Calculated properties

Mn<sub>3</sub>Ni (space group P6<sub>3</sub>/mmc, no. 194), (0001) surface plane, 7.8 Å thick film | PBEsol | workfunction 5.40 eV
AlHf<sub>4</sub>N<sub>2</sub>Zn (space group P-6m2, no. 187), (11-20) surface plane, 6.4 Å thick film | HSE06 | workfunction 3.19 eV
RuTi<sub>2</sub>W (space group P4/mmm, no. 123), (1 1 0) surface plane, 8.7 Å thick film | MS0 | workfunction 4.55 eV
Al<sub>3</sub>Ir<sub>2</sub>Mn (space group P4/mmm, no. 123), (1 0 1) surface plane, 11.2 Å thick film | HSE12 | workfunction 4.18 eV
tetragonal Ce1 Cu2 Si2 (space group I4/mmm), (100) surface, 8.1 Å thick film | r2SCAN | workfunction 3.91 eV
CuHfPd, (110) film, around 7 angstroms thick, outermost copper swapped out for manganese | LDA | workfunction 4.54 eV
Nb<sub>5</sub>Ru<sub>3</sub> (space group P4/mmm, no. 123), (1 1 0) surface plane, 6.7 Å thick film | PBEsol | workfunction 4.39 eV
TiNi2Al5, (100) film, about 8 Å thick (on the ordered crystal's own axes), with Pt for the outermost Al | OFR2 | workfunction 4.69 eV